*CH2C(O)CHCC(C)CC → *CHC(O)CHCC(C)CC + *H over Ru(10-11) was studied in rev-vdW-DF2, where its transition-state C–H bond length for the bond being broken equals 1.60 Å, its TS imaginary mode frequency with a frozen slab (absolute value) equals 956 cm^-1, its net Bader charge of the adsorbate at the transition state equals -2.15 e and its ZPE(TS) − ZPE(reactant state) equals -0.15 eV.